Within r²SCAN, La3Ni2Zn7 [R-3m] is found to have a mean atoms-in-molecules (AIM) basin volume for La of 23.2 Å^3, a mean atoms-in-molecules (AIM) basin volume for Ni of 15.1 Å^3 and a mean atoms-in-molecules (AIM) basin volume for Zn of 17.5 Å^3.
Within r²SCAN, Sn$_{2}$AuFr [Cmcm, No. 63] is found to have a mean atoms-in-molecules (AIM) basin volume for Fr of 43.1 Å^3, a mean atoms-in-molecules (AIM) basin volume for Au of 28.9 Å^3 and a mean atoms-in-molecules (AIM) basin volume for Sn of 32.5 Å^3.
Ni$_{3}$ZrP$_{2}$ [C2/m, No. 12] was studied in r²SCAN, where its mean atoms-in-molecules (AIM) basin volume for Zr equals 13.1 Å^3, its mean atoms-in-molecules (AIM) basin volume for Ni equals 10.7 Å^3 and its mean atoms-in-molecules (AIM) basin volume for P equals 15.0 Å^3.
Within r2SCAN+rVV10, C2H5NaO6P2Zn [P21/c] is found to have a mean atoms-in-molecules (AIM) basin volume for Na of 8.6 Å^3, a mean atoms-in-molecules (AIM) basin volume for Zn of 10.7 Å^3, a mean atoms-in-molecules (AIM) basin volume for H of 5.5 Å^3, a mean atoms-in-molecules (AIM) basin volume for C of 10.5 Å^3, a mean atoms-in-molecules (AIM) basin volume for P of 3.4 Å^3 and a mean atoms-in-molecules (AIM) basin volume for O of 17.1 Å^3.